Computed values

DFT (PBEsol) gives Zn6S5Se (P3m1) a me* of 0.16 mₑ.
LAK gives a nanosheet of B2PN (uniaxial strain εxx = +1.6%, x ∥ shortest lattice vector) (remark: doubtful: the differences between the cells may be largely numerical noise or rounding) a me* of 0.60 mₑ.